First-principles data

[PBEsol on HSE06 geometries] bixbyite In2O3 (Ia-3), interstitial O, charge +1, spin 1/2, about C1 symmetry, nucleus: In with 6 O at 2.13 to 2.25 Å, 4.85 Å from the atom with the most spin: indium-115 quadrupole coupling constant eQV_zz/h = -74.4 MHz, Voronoi atomic spin population ρ = 0.001 electrons